Task: estimate the isotropic Eliashberg theory in PBEsol result for cubic Li2AgPb in Fm-3m.
Answer: isotropic Migdal–Eliashberg critical temperature 1.9 K

Q: What does isotropic Eliashberg theory in PBEsol give for orthorhombic HfTiMoB2 in Amm2?
A: The isotropic Migdal–Eliashberg critical temperature is 0.9 K.

Q: What does isotropic Eliashberg theory in PBEsol give for tetragonal Ba2CuS2Cl2 in I4/mmm?
A: The isotropic Migdal–Eliashberg critical temperature is 0.0 K.

Task: estimate the isotropic Eliashberg theory in PBEsol result for A15 Ti3Hg.
Answer: isotropic Migdal–Eliashberg critical temperature 0.0 K

Q: What does isotropic Eliashberg theory in PBEsol give for hexagonal Nb2CP in P63/mmc?
A: The isotropic Migdal–Eliashberg critical temperature is 0.5 K.

Q: What does isotropic Eliashberg theory in r²SCAN give for cubic YSn3?
A: The isotropic Migdal–Eliashberg critical temperature is 7.5 K.

Q: What does isotropic Eliashberg theory in PBEsol give for Li2PdSb in F-43m?
A: The isotropic Migdal–Eliashberg critical temperature is 0.3 K.

Task: estimate the isotropic Eliashberg theory in r²SCAN result for orthorhombic Sr2Rh5B4 in Fmmm.
Answer: isotropic Migdal–Eliashberg critical temperature 6.6 K

Task: estimate the isotropic Eliashberg theory in PBEsol result for rock salt lanthanum bismuthide.
Answer: isotropic Migdal–Eliashberg critical temperature 0.0 K

Task: estimate the isotropic Eliashberg theory in PBEsol result for ScNb3In2C2 in P3m1.
Answer: isotropic Migdal–Eliashberg critical temperature 0.0 K

Q: What does isotropic Eliashberg theory in PBEsol give for cubic Sc2TcZn in Fm-3m?
A: The isotropic Migdal–Eliashberg critical temperature is 0.9 K.

Task: estimate the isotropic Eliashberg theory in PBEsol result for tetragonal ThSbTe in P4/nmm.
Answer: isotropic Migdal–Eliashberg critical temperature 0.0 K

Task: estimate the isotropic Eliashberg theory in PBEsol result for Ir4Te7Se in P3m1.
Answer: isotropic Migdal–Eliashberg critical temperature 4.5 K

Task: estimate the isotropic Eliashberg theory in PBEsol result for cubic SrMg in Pm-3m.
Answer: isotropic Migdal–Eliashberg critical temperature 0.0 K

Task: estimate the isotropic Eliashberg theory in PBEsol result for Li5Bi6 in Immm.
Answer: isotropic Migdal–Eliashberg critical temperature 2.2 K

Task: estimate the isotropic Eliashberg theory in r²SCAN result for rhombohedral TiNb8Ga in R3m.
Answer: isotropic Migdal–Eliashberg critical temperature 10.5 K

Task: estimate the isotropic Eliashberg theory in PBEsol result for cubic Cu3TiSe4 in P-43m.
Answer: isotropic Migdal–Eliashberg critical temperature 0.8 K

Q: What does isotropic Eliashberg theory in PBEsol give for hexagonal SrYPt2As2 in P63/mmc?
A: The isotropic Migdal–Eliashberg critical temperature is 0.6 K.

Q: What does isotropic Eliashberg theory in PBEsol give for KAuGeH in P3m1?
A: The isotropic Migdal–Eliashberg critical temperature is 1.1 K.

In experiments on RhSe2 (Pa-3), the superconducting temperature is 6 K (C2).
Q: What does isotropic Eliashberg theory in PBEsol give for pyrite-type RhSe2 in Pa-3?
A: The isotropic Migdal–Eliashberg critical temperature is 9.6 K.

Q: What does isotropic Eliashberg theory in PBEsol give for Lu4RuOs in Cmmm?
A: The isotropic Migdal–Eliashberg critical temperature is 0.0 K.

Q: What does isotropic Eliashberg theory in PBEsol give for trigonal Li2IrGa3 in P-3m1?
A: The isotropic Migdal–Eliashberg critical temperature is 4.6 K.

When Mo3Os (Pm-3n) is measured, the superconducting temperature is 12.65 K (A15).
Q: What does isotropic Eliashberg theory in PBEsol give for A15 Mo3Os in Pm-3n?
A: The isotropic Migdal–Eliashberg critical temperature is 15.9 K.

Task: estimate the isotropic Eliashberg theory in PBEsol result for Li4Sr3Ge2Sb2 in Immm.
Answer: isotropic Migdal–Eliashberg critical temperature 0.0 K

Task: estimate the isotropic Eliashberg theory in PBEsol result for cubic LiCa in Pm-3m.
Answer: isotropic Migdal–Eliashberg critical temperature 0.0 K

Task: estimate the isotropic Eliashberg theory in PBEsol result for cubic CaRhH3 in Pm-3m.
Answer: isotropic Migdal–Eliashberg critical temperature 0.0 K

Q: What does isotropic Eliashberg theory in PBEsol give for tetragonal YRuAsO in P4/nmm?
A: The isotropic Migdal–Eliashberg critical temperature is 0.0 K.

In experiments on CoSb (FeSe type, P4/nmm), the superconducting temperature is 14 K (monolayer film on SrTiO3 substrate, magnetic measurement).
Task: estimate the isotropic Eliashberg theory in PBEsol result for NiAs-type cobalt monoantimonide.
Answer: isotropic Migdal–Eliashberg critical temperature 0.0 K

Q: What does isotropic Eliashberg theory in PBEsol give for CsCl-type LiPd in Pm-3m?
A: The isotropic Migdal–Eliashberg critical temperature is 0.0 K.

Task: estimate the isotropic Eliashberg theory in PBEsol result for rhombohedral Ra3Au in R-3c.
Answer: isotropic Migdal–Eliashberg critical temperature 0.0 K

Task: estimate the isotropic Eliashberg theory in PBEsol result for tetragonal Ir2GaGe3 in P-4m2.
Answer: isotropic Migdal–Eliashberg critical temperature 9.6 K

Q: What does isotropic Eliashberg theory in PBEsol give for Ti2TcAg in P4/mmm?
A: The isotropic Migdal–Eliashberg critical temperature is 1.9 K.